We ran HSE06 on wurtzite Al$_{0.67}$Sc$_{0.33}$N:O with 6.25% anion-site substitution and 2.08% of cation sites vacant for charge compensation (stress-free, one quasi-random Al31Sc16N45O3 cell, single domain) (remark: not checked against measurements) and found that its elastic constant C11 is 301 GPa, its elastic constant C12 is 145 GPa, its elastic constant C13 is 124 GPa, its elastic constant C33 is 205 GPa and its elastic constant C44 is 100 GPa.
We ran scalar-relativistic Hartree-Fock on a pair of neutral Ar and La atoms in vacuum (lowest electronic state found, head-on collision, by centre-of-mass energy) (remark: not checked against measurements) and found that its distance of closest approach (at 1000 eV) is 0.600 Å and its distance of closest approach (at 3000 eV) is 0.4101 Å.
We ran r2SCAN with HSE06 band edges on C on O's site in monoclinic HfO2 (P21/c) (on the 4e site with 3 Hf + 1 O neighbours at a mean 2.19 Å) (remark: an unsure finite-size correction; the host's gap may be too narrow) and found that its transition level above valence band (+4/+3) is 2.19 eV and its transition level below conduction band (+4/+3) is 3.50 eV.
When an O atom (in C6H15O3Si; bonded to C and Si; one of 2 alike) of reacted Si(OEt)4 (split into C6H15O3Si (on O) and C2H5O (on Si)) on dehydrated amorphous SiO$_{2}$ with strained, exposed Si sites and 1.4 free OH/nm² (coverage 0.69 per nm²) is calculated with HSE06 ΔSCF on r2SCAN+rVV10 geometries (remark: not checked against measurements; one small patch, and a learned potential made the glass; the surface is metastable, as it has a lower form; other products may be lower), the core-level O 1s binding-energy shift (relative to O bonded to C and Si in gaseous Si(OEt)4) is 0.10 eV.
When HCHO* → HCO* + H* on the Mo/Si-terminated (110) surface of tetragonal MoSi$_{2}$ is calculated with harmonic transition-state theory on RPBE//rev-vdW-DF2, the log10 of the forward rate constant in s⁻¹ (200 °C) is 8.2, the log10 of the forward rate constant in s⁻¹ (300 °C) is 9.1, the log10 of the forward rate constant in s⁻¹ (400 °C) is 9.8, the log10 of the backward rate constant in s⁻¹ (300 °C, per site at unit coverages) is 8.3 and the log10 of the reaction probability per collision from the gas (300 °C) is -0.2.
We ran CCSD(T)//ωB97X-D3(BJ) on gaseous ReCl3 (name: rhenium trichloride) (remark: not checked against measurements) and found that its vertical ionization energy is 8.87 eV, its adiabatic ionization energy is 8.30 eV and its vertical electron affinity is 2.51 eV.
We ran LAK on r2SCAN+rVV10 geometries on 2H-WS$_{2}$ (P63/mmc) with a substitutional Ta_W density of 5.7×10²⁰ cm⁻³ (3.12% of the W sublattice) (bulk layered crystal, periodic array of neutral dopants, at the undoped r2SCAN+rVV10 lattice, no spin-orbit coupling) (remark: the same calculation in HSE06 missed its lab check) and found that its optical effective mass along c (undoped host with as many holes in rigid bands) is 0.882 m_e and its optical effective mass perpendicular to c (undoped host with as many holes in rigid bands) is 0.690 m_e.
When the gas-phase reaction [Al(vinyl)3]2 → 2 Al(vinyl)3 is calculated with ωB97M-V//PBE0-D3(BJ) (remark: not checked against measurements), the dissociation enthalpy at 298 K is 98.6 kJ/mol, the Gibbs energy of reaction at 298 K and 1 bar is 47 kJ/mol, the Gibbs energy of reaction at 500 K and 1 bar is 12 kJ/mol and the Gibbs energy of reaction at 700 K and 1 bar is -22 kJ/mol.